First-principles data

Task: estimate the DFT-r2SCAN result for Li2SbAs [P212121] (remark: without LO-TO splitting).
Answer: top zone-centre optical mode 329 cm-1

Q: What does DFT-HSE06 give for tetragonal KN3 [I4/mcm]?
A: The computed bandgap energy is 5.53 eV.